| formula | theory | remark | total spin moment, charge state -2 [μB] |
|---|---|---|---|
| substitutional Sc on the Mo site in freestanding 2H-MoTe₂ monolayer | HSE06 | may be a broken-symmetry spin state; such sites, shapes and spins missed their lab check | 1 |